{"compound": "AlZnPd4Zr2(10-10) surface", "space_group": "P-3m1, trigonal", "system": "11.1 Å slab", "method": "HSE06", "remark": "doubtful: it includes the strain energy of another functional's geometry", "surface energy [J/m²]": 1.98}
{"compound": "Nb3W3Mo2", "space_group": "Immm", "system": "(100) surface, 9.0 Å film", "method": "PBEsol", "surface energy [J/m²]": 3.04}
{"compound": "Y2MgS3(1 1 0) surface", "space_group": "I4/mmm, tetragonal", "system": "10.7 Å slab", "method": "r²SCAN", "surface energy [J/m²]": 0.66}
{"compound": "Sc2MoO6", "space_group": "P42/mnm", "system": "(001) surface, 18.5 Å film", "method": "MACE-MPA-0 (machine-learned potential)", "surface energy [J/m²]": 1.15}
{"compound": "GaRbSbH(11-20) surface", "space_group": "P3m1, trigonal", "system": "10.9 Å slab", "method": "PBEsol", "surface energy [J/m²]": 0.41}
{"compound": "CuAsO4(1 1 0) surface", "space_group": "I4_1md, tetragonal", "system": "6.7 Å slab", "method": "optB88-vdW", "surface energy [J/m²]": 0.67}
{"compound": "Cu3Ag4(1 0 0) surface", "space_group": "I4mm, tetragonal", "system": "5.6 Å slab", "method": "PET-OMat-S (machine-learned potential)", "remark": "doubtful: the cells may differ in a second way, such as a distortion that only some of them made, so their differences needn't come from the stated change", "surface energy [J/m²]": 0.99}
{"compound": "PtNi2Cu3", "space_group": "P-6m2", "system": "(11-20) surface, 7.7 Å film", "method": "r²SCAN", "surface energy [J/m²]": 1.90}
{"compound": "IrPtGe2", "space_group": "P21/m", "system": "(001) surface, 6.2 Å film", "method": "PBEsol", "surface energy [J/m²]": 1.52}
{"compound": "PdGa", "space_group": "P213", "system": "(001) surface, 7.3 Å film", "method": "N12", "remark": "doubtful: it includes the strain energy of another functional's geometry", "surface energy [J/m²]": 1.25}
{"compound": "Al5Ag4(1 0 0) surface", "space_group": "I4/mmm, tetragonal", "system": "8.6 Å slab", "method": "EAM (force field)", "surface energy [J/m²]": 1.11}
{"compound": "PdPt2Te6(10-10) surface", "space_group": "P-31m, trigonal", "system": "12.1 Å slab", "method": "SevenNet-0 (machine-learned potential)", "surface energy [J/m²]": 0.43}
{"compound": "Ni3Ca2O8(1 1 0) surface", "space_group": "C2/m, monoclinic", "system": "5.0 Å slab", "method": "r²SCAN", "surface energy [J/m²]": 1.21}
{"compound": "NiAs-type nickel polonide(10-10) surface", "system": "14.4 Å slab", "method": "PET-MAD-S 1.6 (machine-learned potential)", "surface energy [J/m²]": 0.59}
{"compound": "ordered In0.8Al0.2N(1 0 0) surface", "space_group": "I-4m2, tetragonal", "system": "6.9 Å slab", "method": "SCAN", "remark": "doubtful: it includes the strain energy of another functional's geometry", "surface energy [J/m²]": 1.65}
{"compound": "Al2CuNi2(11-20) surface", "space_group": "P3m1, trigonal", "system": "5.9 Å slab", "method": "vdW-DF2", "remark": "doubtful: it includes the strain energy of another functional's geometry", "surface energy [J/m²]": 1.32}